First-principles data

At the phonons alone in r²SCAN, at 300 K level, Sc3Ir3SnP2 in P-62m shows a r2SCAN electron mean free path at 300 K of 6.0 nm.